[WC] Mg2BiAsP2 (P1) (remark: doubtful: it includes the strain energy of another functional's geometry): energy of mixing from Mg2AsP3 and Mg2Bi3As in the C2 structure = 20.50 meV/atom